Compound, Symmetry, Case, Method, Remark, Highest phonon wavenumber at q = 0 (without LO–TO splitting) [1/cm]
Ba₃Si₂Ge₂, Immm, -, r2SCAN meta-GGA, without LO-TO splitting, 379
C₂₂H₁₂N₂O₂S, P-1, at 2 GPa, rVV10, without LO-TO splitting, 3194
AuHf₄GeC₂, P-6m2, -, DFT (PBEsol), without LO-TO splitting, 581
CrCu₂ZnN (chromium copper zinc nitride), P4/mmm, -, SevenNet-0 (machine-learned potential), without LO-TO splitting, 547
Na₂MgH₄ (sodium magnesium hydride), I4/mmm, -, r2SCAN meta-GGA, without LO-TO splitting, 1523
intermetallic LiZrIrSn, F-43m, -, DFT (PBEsol), without LO-TO splitting, 384
V₃CrAl₂C₂ (vanadium chromium aluminum carbide), P3m1, -, PET-OMat-S (machine-learned potential), without LO-TO splitting, 685
intermetallic CaCuBi, P6₃mc, -, PET-OMat-S (machine-learned potential), without LO-TO splitting, 207
CSe₂, P4₂/mnm, -, rVV10, without LO-TO splitting, 1237
LiZrRhGe (lithium zirconium rhodium germanide), F-43m, -, HSE06 hybrid DFT, without LO-TO splitting, 409
C4H4N8O2, P21/c, at 1.5 GPa, PET-OMAD-S+D3(BJ) (machine-learned potential), without LO-TO splitting, 3197
Zr₄Ga₂S (zirconium gallium sulfide), C2/m, -, PET-OMat-S (machine-learned potential), without LO-TO splitting, 381